With r2SCAN, we obtain for an O atom (bonded to 3 Ga; 2.60 Å from the defect) at interstitial H (charge -1; as a hydroxyl; nearest metals Ga at 2.4 Å, Ga at 2.5 Å, Zn at 2.5 Å, Ga at 2.8 Å and In at 2.8 Å) in amorphous InGaZnO4 (cooled at 3 K/ps) (remark: such values missed their lab check; a learned potential made the glass; the structure isn't a minimum in HSE06; metals trap two of the electrons, and in HSE06 such forms are almost never as stable as charge +1; includes a lasting rearrangement of the glass) a nuclear quadrupole coupling constant C_Q of ¹⁷O of 4.42 MHz and an asymmetry parameter of the nuclear quadrupole interaction of 0.44.